Compound & Symmetry & Method & Electron effective mass in the ab plane [m_e] & Conduction-band effective mass along c [m_e] \\
\hline
K$_{3}$CdH$_{5}$ (potassium cadmium hydride) & I4/mcm & DFT (r2SCAN) & 0.86 & 0.53 \\